DFT results

Formula, Functional, Remark, Result
a-Si0.54B0.21Sr0.15Ti0.1O1.745, r2SCAN with HSE06's shift, a learned potential made the glass, computed optical band gap E_g from the Tauc plot 4.62 eV; n(633 nm) 1.595
amorphous Ge34Sb27Se39, r2SCAN with HSE06's shift, a learned potential made the glass, n(1550 nm) 4.440
amorphous Hf66Y21Si13 oxide, r2SCAN+rVV10, a learned potential made the glass, density (d) 7.763 g cm⁻³; Young's modulus (Y) 129 GPa; average cation CN 6.18; bond length (mean) 2.117 angstrom; formation energy -3.67 eV atom⁻¹
a-Sn0.63Ga0.32Zn0.05O1.79, r2SCAN+rVV10, a learned potential made the glass, density (d) 6.266 g cm⁻³; Young's modulus (Y) 134 GPa; average cation CN 5.49; bond length (mean) 2.022 angstrom; formation energy -1.81 eV atom⁻¹
"a-Si-N-H (25 at.% N and 16 at.% H, balance Si, 2.550 g/cc)", DFT (r2SCAN), a learned potential made the glass, total dielectric constant (electronic + ionic) 13.7
a-Si0.95Ca0.05O1.95, r2SCAN+rVV10, a learned potential made the glass, density (d) 2.338 g cm⁻³; Young's modulus (Y) 67.8 GPa; average cation CN 4.05; bond length (mean) 1.669 angstrom; formation energy -2.98 eV atom⁻¹
a-Ge0.33Sb0.07Se0.6, hybrid DFT (HSE06), a learned potential made the glass, computed band gap excluding tail states 2.06 eV
a-Al2O3, r2SCAN with HSE06's shift, a learned potential made the glass, computed optical band gap E_g from the Tauc plot 5.48 eV; n(633 nm) 1.670
a-Zn0.41In0.36Ga0.16Si0.07O1.33, r2SCAN with HSE06's shift, a learned potential made the glass, n(633 nm) 2.017
a-In0.71Si0.22Ga0.07O1.61, r2SCAN+rVV10, a learned potential made the glass, density (d) 5.838 g cm⁻³; Young's modulus (Y) 106 GPa; average cation CN 5.24; bond length (mean) 2.054 angstrom; formation energy -2.10 eV atom⁻¹
amorphous Al95Sr5 oxide, r2SCAN with HSE06's shift, a learned potential made the glass, computed optical band gap E_g from the Tauc plot 5.46 eV; n(633 nm) 1.683
amorphous La47Ti33Al20 oxide, r2SCAN with HSE06's shift, a learned potential made the glass, computed optical band gap E_g from the Tauc plot 4.70 eV; n(633 nm) 2.066
a-Sn0.57Zn0.24In0.11Ga0.08O1.665, r2SCAN+rVV10, a learned potential made the glass, density (d) 6.319 g cm⁻³; Young's modulus (Y) 116 GPa; average cation CN 5.35; bond length (mean) 2.048 angstrom; formation energy -1.74 eV atom⁻¹
amorphous Si81Ca19 oxide, DFT (r2SCAN), a learned potential made the glass, total dielectric constant (electronic + ionic) 5.21
a-Zn0.8Si0.2O1.2, r2SCAN+rVV10, a learned potential made the glass, density (d) 4.846 g cm⁻³; Young's modulus (Y) 84.9 GPa; average cation CN 4.17; bond length (mean) 1.916 angstrom; formation energy -1.94 eV atom⁻¹
"a-SiBCaOxNy (Si:B:Ca = 57:30:13, O:N = 46:54)", r2SCAN with HSE06's shift, a learned potential made the glass, computed optical band gap E_g from the Tauc plot 4.79 eV; n(633 nm) 1.778